GeSnF4 [P4/nmm] was studied in HSE06@PBE, where its computed E_g (direct) equals 3.769 eV.
Within HSE06@PBE, SiGe [Ama2] (+2% axial strain along [010] at fixed cross-section) is found to have a computed E_g (direct) of 1.002 eV.
A sheet of HfSSe was studied in DFT-PBE, where its computed E_g (direct) equals 1.653 eV.
Within DFT-PBE, chalcopyrite SnZnP2 [I-42d] is found to have a computed E_g (direct) of 0.699 eV. In the lab, it shows a band gap of 1.66 eV (chalcopyrite, at Γ).